{"compound": "Rb5SiO4(OH)", "space_group": "C2/m", "system": "electrons", "method": "HSE06+SOC", "Seebeck coefficient at 600 K and a carrier concentration of 1e+18 cm⁻³ [uV/K]": -483, "Seebeck coefficient at 600 K and a carrier concentration of 1e+19 cm⁻³ [uV/K]": -288, "Seebeck coefficient at 600 K and a carrier concentration of 1e+20 cm⁻³ [uV/K]": -115}
{"compound": "monoclinic Ca2Hf3O8", "space_group": "C2/m", "system": "holes", "method": "HSE06+SOC", "Seebeck coefficient at 600 K and a carrier concentration of 1e+18 cm⁻³ [uV/K]": 800, "Seebeck coefficient at 600 K and a carrier concentration of 1e+19 cm⁻³ [uV/K]": 601, "Seebeck coefficient at 600 K and a carrier concentration of 1e+20 cm⁻³ [uV/K]": 403, "Seebeck coefficient at 600 K and a carrier concentration of 1e+21 cm⁻³ [uV/K]": 204}
{"compound": "CaPd(BO3)2", "space_group": "R-3", "system": "holes", "method": "r²SCAN+SOC", "Seebeck coefficient at 600 K and a carrier concentration of 1e+18 cm⁻³ [uV/K]": 820, "Seebeck coefficient at 600 K and a carrier concentration of 1e+19 cm⁻³ [uV/K]": 621, "Seebeck coefficient at 600 K and a carrier concentration of 1e+20 cm⁻³ [uV/K]": 423, "Seebeck coefficient at 600 K and a carrier concentration of 1e+21 cm⁻³ [uV/K]": 226}
{"compound": "cubic Li3AlN2", "space_group": "Ia-3", "system": "holes", "method": "HSE06+SOC", "Seebeck coefficient at 600 K and a carrier concentration of 1e+18 cm⁻³ [uV/K]": 798, "Seebeck coefficient at 600 K and a carrier concentration of 1e+19 cm⁻³ [uV/K]": 600, "Seebeck coefficient at 600 K and a carrier concentration of 1e+20 cm⁻³ [uV/K]": 402, "Seebeck coefficient at 600 K and a carrier concentration of 1e+21 cm⁻³ [uV/K]": 203}